## TiHfSe2Te2 (Pm)
optB88-vdW results
formation energy: -1.1 eV/atom

## α-Zr2N2S, (11-20) plane strained biaxially by +2.4%
PET-OMat-S+D3(BJ) (machine-learned potential) results
E_strained − E_unstrained: 13.64 meV/atom
avg. in-plane stress (+ = tension): 6.232 GPa

## InB3N3As (P3m1)
PBEsol results
atomic volume: 12 Å³/atom

## MnFePt2 (Pmmm, no. 47)
PBE results
formation energy: -0.4 eV/atom

## Si2CGe (P3m1, no. 156), (11-20) plane strained biaxially by -0.8%
PBE results
DOS near E_F (about ±0.2 eV): 0.165 states/eV per atom

## ordered MgS0.5Se0.5 (Cm, no. 8)
MACE-MPA-0 (machine-learned potential) results
formation energy: -1.3 eV/atom

## Au3In4Sn2 (P3m1, no. 156)
PBE results
DOS near E_F (about ±0.2 eV): 0.351 states/eV per atom

## potassium tetrafluoroaluminate (Cmmm, no. 65)
GW (G0W0@PBE) results
computed band gap: 11.0 eV